First-principles data

| crystal | space group | system | functional | result |
|---|---|---|---|---|
| Hf3Zr3CoSb2 | P-62m | - | PBEsol+DMFT | maximum PM-phase persistent d-shell moment 0.128 μB; largest instantaneous d-shell magnetic moment 1.444 μB |
| Cr4ZnGaS8 | I-4m2 | - | PBEsol+DMFT | maximum PM-phase persistent d-shell moment 3.217 μB; largest instantaneous d-shell magnetic moment 3.430 μB |
| Ti2RhNiSb2 | R3m | - | PBEsol+DMFT | maximum PM-phase persistent d-shell moment 0.364 μB; largest instantaneous d-shell magnetic moment 1.658 μB |
| LTO La2NiO4 | - | - | PBEsol+DMFT | maximum PM-phase persistent d-shell moment 1.803 μB; largest instantaneous d-shell magnetic moment 1.864 μB |
| MnCu2Ga | Fm-3m | - | PBEsol+DMFT | maximum PM-phase persistent d-shell moment 3.355 μB; largest instantaneous d-shell magnetic moment 3.524 μB |
| PrTiGe | P4/nmm | (100)-oriented surface, film thickness 4.0 Å | PBEsol+DMFT | maximum PM-phase persistent d-shell moment 0.578 μB; largest instantaneous d-shell magnetic moment 1.731 μB; mass enhancement factor 1.337 |
| Pd2In3 | P-3m1 | Sn incorporated on the Pd sublattice, substituted fraction x = 1/12 | PBEsol+DMFT | maximum PM-phase persistent d-shell moment 0.022 μB; largest instantaneous d-shell magnetic moment 0.682 μB |
| V2CrPd | Ama2 | - | PBEsol+DMFT | maximum PM-phase persistent d-shell moment 0.963 μB; largest instantaneous d-shell magnetic moment 2.284 μB; mass enhancement factor 1.595 |
| Rh3NiGa2 | P-3m1 | (11-20)-oriented surface, film thickness 4.2 Å | PBEsol+DMFT | maximum PM-phase persistent d-shell moment 0.463 μB; largest instantaneous d-shell magnetic moment 1.199 μB; mass enhancement factor 1.704 |
| NbMnRuGa | F-43m | - | PBEsol+DMFT | maximum PM-phase persistent d-shell moment 1.210 μB; largest instantaneous d-shell magnetic moment 2.244 μB; mass enhancement factor 1.942 |
| V2Ni3 | Cmcm | (001)-oriented surface, film thickness 8.2 Å | PBEsol+DMFT | maximum PM-phase persistent d-shell moment 0.955 μB; largest instantaneous d-shell magnetic moment 2.195 μB; mass enhancement factor 1.678 |
| LaCoN3 | P-1 | - | PBEsol+DMFT | maximum PM-phase persistent d-shell moment 0.173 μB; largest instantaneous d-shell magnetic moment 1.376 μB |
| Pd7Ni | Fm-3m | Pt substituting for Ni, 1 in 4 | PBEsol+DMFT | maximum PM-phase persistent d-shell moment 0.791 μB; largest instantaneous d-shell magnetic moment 1.050 μB |
| PdNi4 | C2/m | (100) surface, 7.2 Å film | PBEsol+DMFT | maximum PM-phase persistent d-shell moment 0.790 μB; largest instantaneous d-shell magnetic moment 1.044 μB; mass enhancement factor 3.311 |
| 2H-AgAlO2 | - | Pd incorporated on the Al sublattice, substituted fraction x = 1/8 | PBEsol+DMFT | maximum PM-phase persistent d-shell moment 0.563 μB; largest instantaneous d-shell magnetic moment 1.210 μB |
| LaRhGeO | P4/nmm | - | PBEsol+DMFT | maximum PM-phase persistent d-shell moment 0.000 μB; largest instantaneous d-shell magnetic moment 1.188 μB; mass enhancement factor 1.046 |
| beta-Mn3Al9Si | - | Ga incorporated on the Al sublattice (13-fold site), substituted fraction x = 1/18 | PBEsol+DMFT | maximum PM-phase persistent d-shell moment 0.934 μB; largest instantaneous d-shell magnetic moment 2.097 μB |
| Co2Al5 | R-3m | (11-20)-oriented surface, film thickness 4.1 Å | PBEsol+DMFT | maximum PM-phase persistent d-shell moment 0.850 μB; largest instantaneous d-shell magnetic moment 1.516 μB; mass enhancement factor 2.904 |
| Cu3Au-type VPt3 | - | - | PBEsol+DMFT | maximum PM-phase persistent d-shell moment 1.355 μB; largest instantaneous d-shell magnetic moment 2.218 μB |
| Hf3Zr2V3N8 | R3m | - | PBEsol+DMFT | maximum PM-phase persistent d-shell moment 1.934 μB; largest instantaneous d-shell magnetic moment 2.427 μB |
| C1b MnRhSb | - | Si incorporated on the Sb sublattice, substituted fraction x = 1/8 | PBEsol+DMFT | maximum PM-phase persistent d-shell moment 3.901 μB; largest instantaneous d-shell magnetic moment 3.996 μB |
| Ti2Ru3Al | P4/mmm | (110)-oriented surface, film thickness 8.6 Å | PBEsol+DMFT | maximum PM-phase persistent d-shell moment 0.123 μB; largest instantaneous d-shell magnetic moment 1.563 μB; mass enhancement factor 1.136 |
| La2RhNiB2N2 | P-4m2 | - | PBEsol+DMFT | maximum PM-phase persistent d-shell moment 0.032 μB; largest instantaneous d-shell magnetic moment 1.222 μB |
| Rh2Ni2AsP | P4mm | - | PBEsol+DMFT | maximum PM-phase persistent d-shell moment 0.026 μB; largest instantaneous d-shell magnetic moment 1.191 μB; mass enhancement factor 1.163 |
| MgNbZn2 | P4/mmm | - | PBEsol+DMFT | maximum PM-phase persistent d-shell moment 0.089 μB; largest instantaneous d-shell magnetic moment 1.752 μB; mass enhancement factor 1.090 |
| CoPt2 | P-62m | - | PBEsol+DMFT | maximum PM-phase persistent d-shell moment 1.510 μB; largest instantaneous d-shell magnetic moment 1.879 μB |
| YCoBN | P4/nmm | neutral vacant Y site, 32-site supercell | PBEsol+DMFT | maximum PM-phase persistent d-shell moment 0.227 μB; largest instantaneous d-shell magnetic moment 1.437 μB |
| RuB | Immm | - | PBEsol+DMFT | maximum PM-phase persistent d-shell moment 0.081 μB; largest instantaneous d-shell magnetic moment 1.511 μB; mass enhancement factor 1.137 |
| Ca2RuCuZn6 | C2/m | - | PBEsol+DMFT | maximum PM-phase persistent d-shell moment 0.076 μB; largest instantaneous d-shell magnetic moment 1.285 μB; mass enhancement factor 1.050 |
| ordered Ta0.5Nb0.5Zn3 | P4/mmm | - | PBEsol+DMFT | maximum PM-phase persistent d-shell moment 0.137 μB; largest instantaneous d-shell magnetic moment 1.768 μB; mass enhancement factor 1.064 |
| Mo3VSe3Te5 | P3m1 | Cr substituting for Mo (site 2 of 3), 1 in 9 | PBEsol+DMFT | maximum PM-phase persistent d-shell moment 0.797 μB; largest instantaneous d-shell magnetic moment 2.198 μB |
| ZnTiSiO5 | Cc | In substituting for Zn, 1 in 4 | PBEsol+DMFT | maximum PM-phase persistent d-shell moment 0.979 μB; largest instantaneous d-shell magnetic moment 1.379 μB |